DFT results

Q: What does r2SCAN+rVV10 give for a vacuum-separated Hf<sub>0.5</sub>Zr<sub>0.5</sub>O<sub>2</sub> (111) slab containing 5 cation layers and constructed from the monoclinic structure (space group P21/c) (1 NH<sub>3</sub> adsorbed on each side of the slab per 49 Å² cell, alternating Hf and Zr cation planes) (remark: not checked against measurements; sensitive to the arrangement of H)?
A: The abs(E<sub>vac</sub>(top face) − E<sub>vac</sub>(bottom face)) is 0.02 eV and the ionization energy shift with respect to the bare film (referenced to the bulk band edge, average of both faces) is -1.19 eV.

Task: estimate the r2SCAN+rVV10 result for a slab model of the orthorhombic Pca21 ZrO<sub>2</sub> (110) surface (free-standing, 8 cation layers) (polar axis along c, 3 O replaced by NH on each surface per 37 Å² cell) (remark: not checked against measurements; sensitive to the arrangement of H).
Answer: abs(E<sub>vac</sub>(top face) − E<sub>vac</sub>(bottom face)) 0.45 eV and ionization energy shift with respect to the bare film (referenced to the bulk band edge, average of both faces) -0.29 eV